Simulation summary

pristine Co(0001), P atom (bonded to 3 H, and to 2 Co of the surface) of intact adsorbed PH3, 1.19 nm⁻² coverage; RPBE ΔSCF on r2SCAN+rVV10 geometries (remark: its lab check passed, but had no case like this; at best metastable, as a reacted form is lower); core-level P 2p3/2 binding energy (from the Fermi level, calibrated to one measured line) 130.31 eV